First-principles data

Within HSE06 hybrid DFT, Cu4FeGe2S8Zn(102) surface [#38] (terminated by Cu2S2 over FeGeS2, from the bulk band edges) is found to have an electron affinity (EA) of 3.98 eV.
C9H11Cd2NO13(001) surface [#2] (terminated by H over 2 H (out of H2O), half a plane of H, O (out of H2O), O, HO and Cd, from the bulk band edges) was studied in r2SCAN+rVV10, where its electron affinity (EA) equals 3.52 eV.
Within r2SCAN+rVV10, the (010) surface of magnesium mercury telluride MgHg3Te4 [#31] (terminated by MgHgTe2 over Hg2Te2, from the bulk band edges) is found to have an electron affinity (EA) of 4.80 eV.
Within HSE06 hybrid DFT, AsBi3Se3(100) surface [#11] (terminated by Se over Bi, from the bulk band edges) is found to have an electron affinity (EA) of 4.55 eV.
Cu3O16P4Sn(100) surface [#6] (terminated by 3 O over O, from the bulk band edges) was studied in r2SCAN meta-GGA, where its electron affinity (EA) equals 7.22 eV.
The (001) surface of Ag6BiF12 [P-1] (ending in Ag over F and AgF, from the bulk band edges) was studied in r2SCAN meta-GGA, where its electron affinity (EA) equals 6.34 eV.
The (001) surface of Rb2Gd4Cu4S9 [C2/m] (ending in Cu over S, from the bulk band edges) was studied in r2SCAN meta-GGA, where its electron affinity (EA) equals 3.68 eV.
The (101) surface of FeAl3 [P42/mnm] (ending in Fe over Al, from the bulk band edges) was studied in HSE06 hybrid DFT, where its electron affinity (EA) equals 4.71 eV.
Within r2SCAN meta-GGA, the (100) surface of strontium titanium oxide SrTi2O5 [#63] (terminated by SrTi2O5 over SrTi2O5, from the bulk band edges) is found to have an electron affinity (EA) of 2.94 eV.
The (001) surface of lutetium tungsten oxide LuWO4 [#13] (terminated by half a plane of O over half a plane of O and O, from the bulk band edges) was studied in HSE06 hybrid DFT, where its electron affinity (EA) equals 3.59 eV.
The (001) surface of Sr2ScO3F [P4/nmm] (ending in F over Sr, from the bulk band edges) was studied in HSE06 hybrid DFT, where its electron affinity (EA) equals -0.34 eV.
The (112) surface of magnesium zinc sulfide MgZnS2 [#115] (terminated by MgZnS2 over MgZnS2, from the bulk band edges) was studied in HSE06 hybrid DFT, where its electron affinity (EA) equals 3.18 eV.
Within r2SCAN meta-GGA, alpha-triphosphorus pentanitride(100) surface [#15] (terminated by N over PN, from the bulk band edges) is found to have an electron affinity (EA) of 2.56 eV.
Within HSE06 hybrid DFT, 2H delafossite silver cobalt oxide(10-11) surface (terminated by half a plane of Co over O, from the bulk band edges) is found to have an electron affinity (EA) of 2.90 eV.
Within HSE06 hybrid DFT, the (001) surface of open-framework silicon (Si24) (terminated by Si over Si and Si, from the bulk band edges) is found to have an electron affinity (EA) of 3.89 eV. In the lab, Si (Fd-3m) shows an electron affinity of 4.05 eV (bulk).
The (100) surface of potassium lead hexanitronickelate(II) [#202] (terminated by 2 O over half a plane of K and N, from the bulk band edges) was studied in HSE06 hybrid DFT, where its electron affinity (EA) equals 3.23 eV.
Within r2SCAN+rVV10, the (11-1) surface of C2H8Cl2CuN4 [C2/c] (ending in 3 N over H2N, from the bulk band edges) is found to have an electron affinity (EA) of 5.09 eV.
barium magnesium fluoride(110) surface [#36] (terminated by F over Mg, from the bulk band edges) was studied in r2SCAN meta-GGA, where its electron affinity (EA) equals 0.53 eV.
Within r2SCAN meta-GGA, the (10-14) surface of calcium gallium arsenide CaGa2As2 [#166] (terminated by Ga over CaAs2, from the bulk band edges) is found to have an electron affinity (EA) of 2.96 eV.
Within HSE06 hybrid DFT, α-zinc pyrovanadate(11-1) surface (terminated by O over O and ZnO, from the bulk band edges) is found to have an electron affinity (EA) of 4.16 eV.
Within r2SCAN+U, the (001) surface of LiMnPO4 [Cmcm] (ending in half a plane of Mn over O, from the bulk band edges) is found to have an electron affinity (EA) of 1.31 eV.
Within HSE06 hybrid DFT, brookite titanium dioxide(010) surface [#61] (terminated by O over Ti, from the bulk band edges) is found to have an electron affinity (EA) of 5.04 eV. In the lab, TiO2 (rutile, P42/mnm) shows an electron affinity of 4 eV (single crystal, vacuum-reduced n-type, derived using Au work function 4.9 eV, Au Schottky barrier height).
Within r2SCAN meta-GGA, LuO4Y(100) surface [#8] (terminated by O over O and Y, from the bulk band edges) is found to have an electron affinity (EA) of 1.98 eV.
The (001) surface of CuCrP2Se6 [C2] (ending in 3 Se over P, from the bulk band edges) was studied in HSE06 hybrid DFT, where its electron affinity (EA) equals 4.24 eV.